LAK + Landauer transport gives the bcc Mo(110) / Pnma Rh2Si(010) junction (bottom-up sequence, lattice matching 6:1 (surface cells), largest strain 2.4%, in-plane rotation of close-packed rows 5° per successive crystal) (remark: the same calculation in r2SCAN missed its lab check on sharp joins of pure metals; an idealized interface) a specific resistance of 2.75 fΩ m², a mean electron reflection probability (incident from the lower Mo) of 79.2 %, a mean electron reflection probability (incident from the upper Rh2Si) of 51.0 % and a Landauer conductance per area of 0.2363 ×10¹⁵ S/m².

r2SCAN gives an O atom (neighbours In at 2.05 Å (which has 4 O), In at 2.13 Å (6 O), In at 2.16 Å (5 O); 2.76 Å from the defect) at an O vacancy (charge +1; the missing O was bonded to 2 In and 1 Ga; nearest metals In at 1.9 Å, In at 2.1 Å, Ga at 2.3 Å, In at 3.3 Å and In at 3.7 Å) in amorphous In-Ga-Zn oxide (In:Ga:Zn = 3:1:2) (remark: not checked against measurements; a learned potential made the glass; it may ionize in a larger cell; this form is never the stable one in HSE06) an isotropic ¹⁷O hyperfine coupling of -46.2 MHz, a principal ¹⁷O hyperfine value (smallest in size) of -35.8 MHz, a principal ¹⁷O hyperfine value (middle in size) of -36.3 MHz and a principal ¹⁷O hyperfine value (largest in size) of -66.6 MHz.

r2SCAN+rVV10 predicts that an F atom (in F5Mo; bonded to Mo, and to Ti of the surface; one of 2 alike) of reacted MoF6 (split into F5Mo (on O and Ti) and F (on Ti)) on bare anatase-phase TiO2 (101) substrate (adsorbed at a surface density of 0.86 × 10¹⁴ per cm²) (remark: other products may be lower) has a bond length F-Mo of 1.98 Å, a bond length F-Ti (to the surface) of 2.14 Å and a height above the adsorbate-free surface's top heavy atom of 1.2 Å.

HSE06 on r2SCAN geometries gives an In atom (neighbours O at 2.02, 2.06, 2.15, 2.15 and 2.34 Å; nearest metal Ga at 3.11 Å; 4.47 Å from the defect) at an O vacancy (charge +1; the missing O was bonded to 1 Ga and 3 Zn; nearest metals Ga at 1.8 Å, Zn at 2.5 Å, Zn at 2.5 Å, Zn at 2.7 Å and Zn at 3.7 Å) in InGaZnO4 in a low-density amorphous state at 5.24 g/cm³ (remark: a learned potential made the glass; this form is never the stable one in HSE06) a net s spin on the atom (in its PAW sphere) of 0.003 electrons, a net p spin on the atom (in its PAW sphere) of 0.003 electrons and a net d spin on the atom (in its PAW sphere) of 0.001 electrons.